Sr2CaSbBrCl2 (space group #123) by PBEsol+D3 (remark: doubtful: the cell and its end members may not have kept one structure) → mixing energy relative to Sr2CaSbBr3 and Sr2CaSbCl3 in the P4/mmm structure 2.518 meV per atom